First-principles data

compound, system, method, remark, C_Q(⁷¹Ga) [MHz], quadrupolar asymmetry
amorphous InGaZnO4 (cooled at 270 K/ps), "Ga atom (bonded to 4 O; 3.73 Å from the defect) at an O vacancy holding two H (charge +2; as one H on metal and a hydroxyl; the missing O was bonded to 2 In and 2 Ga; nearest metals Ga at 1.8 Å, In at 2.0 Å, Ga at 2.4 Å, In at 2.6 Å and In at 3.7 Å)", DFT (r2SCAN), such values missed their lab check; a learned potential made the glass, 17.6, 0.19